Simulation summary

When the Al$_\text{Te}$ defect in Al2 Ca1 Te4 [P4/nbm] is calculated with DFT-HSE06 (remark: further charges may be stable), the transition level above valence band (+3/+1) is 0.34 eV, the transition level below conduction band (+3/+1) is 1.63 eV, the transition level above valence band (+1/0) is 1.35 eV, the transition level below conduction band (+1/0) is 0.63 eV, the transition level above valence band (0/-1) is 1.63 eV and the transition level below conduction band (0/-1) is 0.35 eV. When the Cl$_\text{O}$ defect in Al2 O3 [Pbcn] (8d (0.15, 0.39, 0.4), at the defect's most favourable chemical potentials) is calculated with r2SCAN with HSE06 band edges (remark: further charges may be stable), the formation energy with Fermi level in mid gap is 3.06 eV. We ran DFT-r2SCAN on Au5 Ca1 Zn1(100) surface [I$\bar{4}$m2] (top layer 2 Au, then CaAuZn) and found that its tensile surface stress averaged over directions is 1.3 N/m. We ran DFT-HSE06 on the Cl$_\text{O}$ defect in Li4 O5 W1 [P$\bar{1}$] (Wyckoff 2i, at 0.28 0.01 0.25 in direct coordinates) (remark: further charges may be stable) and found that its transition level above valence band (+1/-1) is 4.17 eV and its transition level below conduction band (+1/-1) is 0.89 eV. We ran r2SCAN with HSE06 band edges on the Ho$_\text{Bi}$ defect in Bi1 Mg2 O6 P1 [Pnma] and found that its unpaired electrons outside 4f shells (charge +2) is 0.00, its unpaired electrons outside 4f shells (charge +1) is 1 and its unpaired electrons outside 4f shells (charge 0) is 0.00. When Pd1 Sn1 Y1(100) surface [Pnma] (top layer Y, then PdSn) is calculated with DFT-r2SCAN, the surface energy is 1.34 J/m2. When the Ti$_\text{Zr}$ defect in Ba2 O6 Ti1 Zr1 [Fm$\bar{3}$m] is calculated with r2SCAN with HSE06 band edges (remark: further charges may be stable), the unpaired electrons (charge +2) is 0.00, the unpaired electrons (charge 0) is 0.00 and the unpaired electrons (charge -1) is 1. When Mg1 O4 V2(110) surface [I4$_1$/a] (top layer a half layer of Mg, then V$_2$O$_4$, pattern: 2 of 2 that end so) is calculated with r2SCAN+U, the filled surface states above valence top is 0.30 eV and the tensile surface stress averaged over directions is 0.9 N/m.